Br substituting for Cl (site 2 of 2) in Na2CaPbCl6 (R3) (1 in 18) was studied in SOGGA11 (remark: doubtful: it includes the strain energy of another functional's geometry), where its substitution energy equals 0.4 eV.
Within GGA-PBEsol, Sn incorporated on the Al sublattice (Sn_{Al}) in AlNi3Ca2Si4 (P-4m2) (1/4 substitution) is found to have a substitution energy of 0.9 eV.
Within vdW-DF3-opt2, Ru substituting for Pd (next to 6 Ge, 2 Ni and 2 Pt) in PtPd2Ni5Ge8 (Pm) (1 in 4) (remark: doubtful: it includes the strain energy of another functional's geometry) is found to have a substitution energy of 0.4 eV.
Within HSE, Ni substituting for Al in Cu2Sb-type MnAlGe (P4/nmm) (1 in 8) (remark: doubtful) is found to have a substitution energy of -0.2 eV.
Si incorporated on the As sublattice (Si_{As}) (next to 2 Bi and 4 Sb) in BiSbAs2 (Pm) (1/16 substitution) was studied in r²SCAN, where its substitution energy equals 0.8 eV.
Within GGA-PBEsol, Ga substituting for Zn (site 3 of 3) in CaZn11 (I41/amd) (1 in 22) is found to have a substitution energy of 0.1 eV.
Within GGA-PBEsol, Cu incorporated on the Fe sublattice (Cu_{Fe}) in Fe4NbTi (F-43m) (1/16 substitution) is found to have a substitution energy of 0.6 eV.
Within HSE, Bi incorporated on the Sb sublattice (Bi_{Sb}) in NiRhMg2Sb2 (C2/c) (1/8 substitution) is found to have a substitution energy of 0.6 eV.
Within r2SCAN+rVV10, Mn incorporated on the Ru sublattice (Mn_{Ru}) in NiRuHfSc (F-43m) (1/8 substitution) is found to have a substitution energy of 1.7 eV.
Sn substituting for As in ZrNi5As (P4/mmm) (1 in 4) was studied in MS0 (remark: doubtful: it includes the strain energy of another functional's geometry), where its substitution energy equals 1.1 eV.
Within PET-MAD-S 1.6 (machine-learned potential), Si incorporated on the vanadium sublattice (Si_{V}) in D022 Al3V (I4/mmm) (1/9 substitution) is found to have a substitution energy of 3.0 eV.
Cu incorporated on the Mg sublattice (Cu_{Mg}) in Hg3MgS4 (P-43m) (1/4 substitution) was studied in GGA-PBEsol, where its substitution energy equals 2.7 eV.
Within revTPSS, I incorporated on the Te sublattice (I_{Te}) (next to 3 Ge and 3 Te) in GeSb2Te4 (R-3m) (1/16 substitution) (remark: doubtful: it includes the strain energy of another functional's geometry) is found to have a substitution energy of -0.3 eV.
Within HSE, N incorporated on the P sublattice (N_{P}) (site 2 of 2) in Al5GaP3Sb3 (Pmm2) (1/6 substitution) is found to have a substitution energy of 0.8 eV.
Within HSE, Cr substituting for Ge in kesterite Cu2ZnGeS4 (I-4) (1 in 4) (remark: doubtful: it includes the strain energy of another functional's geometry) is found to have a substitution energy of 0.2 eV.
Within LDA, Ge incorporated on the As sublattice (Ge_{As}) (site 2 of 2) in In7P2As2Sb3 (Cm) (1/6 substitution) (remark: doubtful: it includes the strain energy of another functional's geometry) is found to have a substitution energy of 1.0 eV.
Within HSE, Y substituting for Sr (site 1 of 2) in Sr2Ag2SeTeF2 (P4mm) (1 in 8) (remark: doubtful: it includes the strain energy of another functional's geometry) is found to have a substitution energy of 1.5 eV.
Sn incorporated on the Sc sublattice (Sn_{Sc}) in BiScMg2O6 (R3) (1/7 substitution) was studied in HSE (remark: doubtful: it includes the strain energy of another functional's geometry), where its substitution energy equals 5.8 eV.
Sn incorporated on the In sublattice (Sn_{In}) in Heusler InAu2Hf (1/8 substitution) was studied in GGA-PBEsol (remark: doubtful), where its substitution energy equals 0.6 eV.
Si incorporated on the Ga sublattice (Si_{Ga}) in GaIn2Se3 (C2/m) (1/6 substitution) was studied in r2SCAN+D3(BJ), where its substitution energy equals 1.9 eV.
La incorporated on the Pu sublattice (La_{Pu}) in PuH3 (P63/mmc) (1/6 substitution) was studied in LDA, where its substitution energy equals -0.6 eV.
Within SOGGA, N incorporated on the O sublattice (N_{O}) in Eu2OI2 (Ibam) (1/6 substitution) (remark: doubtful: it includes the strain energy of another functional's geometry) is found to have a substitution energy of 3.3 eV.
Li substituting for Au in YbAu4 (C2/m) (1 in 24) was studied in MACE-MPA-0 (machine-learned potential), where its substitution energy equals -0.6 eV.
Within LDA, Ge substituting for Al (6-fold site) in Sc3Cu2Al7 (C2/m) (1 in 21) (remark: doubtful: it includes the strain energy of another functional's geometry) is found to have a substitution energy of 0.1 eV.
Within GGA-PBEsol, Cr substituting for Ru in PdRuF6 (R-3) (1 in 4) is found to have a substitution energy of -3.8 eV.
Within LDA, Hg incorporated on the Ag sublattice (Hg_{Ag}) (site 4 of 6) in In2Ag3Au (P3m1) (1/24 substitution) (remark: doubtful: it includes the strain energy of another functional's geometry) is found to have a substitution energy of -0.2 eV.
Ni incorporated on the Fe sublattice (Ni_{Fe}) in Sn3FeLa (I4mm) (1/5 substitution) was studied in PET-OMat-S (machine-learned potential), where its substitution energy equals -0.7 eV.
Within r2SCAN+SOC, Ca substituting for Ba (12-fold site) in BaHf2O5 (C2/m) (1 in 6) (remark: doubtful: it includes the strain energy of another functional's geometry) is found to have a substitution energy of 0.6 eV.
Pt incorporated on the Pd sublattice (Pt_{Pd}) (9-fold site) in Ga6Pd4Ca (P-6m2) (1/12 substitution) was studied in r2SCAN+rVV10, where its substitution energy equals -0.4 eV.
Within HSE, Re substituting for Os in Y4OsBr4 (C2/c) (1 in 4) (remark: doubtful) is found to have a substitution energy of 1.0 eV.
Within HSE, Pt incorporated on the Cu sublattice (Pt_{Cu}) in CuIrMo6 (Pm-3) (1/4 substitution) is found to have a substitution energy of -1.2 eV.
Within LDA, Te incorporated on the S sublattice (Te_{S}) (site 6 of 6) in Hg3Cd4S6Se (P1) (1/12 substitution) (remark: doubtful: it includes the strain energy of another functional's geometry) is found to have a substitution energy of 0.6 eV.